First-principles data

[a photovoltaic cell's simulation (drift-diffusion, with HSE06's gap and AMSET on r2SCAN's bands)] ZnMg2S3 [Cc, No. 9]: η_cell under lamp irradiation = 0 %
[r2SCAN] Ti6In2O [C2/m]: theoretical density = 6.04 g/cc, E_hull (compound itself excluded from the hull) = -27 meV/atom, cohesive energy = 4.81 eV per atom, DOS(EF) = 0.47 per eV per atom
[r2SCAN] montebrasite (LiAlPO5H), window: 2800 4000: dominant Raman peak position (2800–4000 cm⁻¹ window) = 3543 cm^-1, scattering efficiency S of the strongest band at Raman shifts from 2800 to 4000 cm⁻¹ = 37.6 10⁻⁹ per cm and steradian, total Raman dS/dΩ (non-LO modes, 2800–4000 cm⁻¹) = 37.6 10⁻⁹ per cm and steradian, integrated intensity of the strongest Raman peak between 2800 and 4000 cm⁻¹ relative to the whole spectrum = 30 %, highest zone-centre vibrational wavenumber excluding the longitudinal-optical (LO) shift = 3550 cm^-1
[r2SCAN+DMFT at 600 K with a fixed double counting, paramagnetic] IrFe3Sc2 [P6_3/mmc, No. 194], double counting: fixed, bands: r2scan, kelvin: 600: DMFT-calculated electronic gap of the paramagnet = 0.0 eV, largest long-lived local moment along one axis in paramagnetic DMFT = 0.97 μ_B, highest DMFT-calculated instantaneous local moment along the quantization axis = 2.03 μ_B